{"compound": "VO", "space_group": "P63/mmc, no. 194", "measured": "VO (Fm-3m): density 5.758 g/cm³", "method": "r²SCAN+U", "volumetric mass density [g/cm³]": 5.49, "energy above the convex hull of competing phases [meV/atom]": 26}
{"compound": "MnCdSi2O6", "space_group": "C2, no. 5", "method": "r²SCAN+U", "volumetric mass density [g/cm³]": 4.41, "energy above the convex hull of competing phases [meV/atom]": 15}